| crystal | method | dTS(N-H), breaking bond [Å] | imaginary frequency of the transition state (magnitude, rigid slab) [1/cm] | Bader charge on the adsorbate in the transition state (net) [e] | ZPE correction to the forward barrier [eV] |
|---|---|---|---|---|---|
| reaction Hf(NH3)Cp2Cl* → Hf(NH2)Cp2Cl* + H* on Hf/N-terminated HfN(100) | rev-vdW-DF2 | 1.33 | 1261 | -0.25 | -0.09 |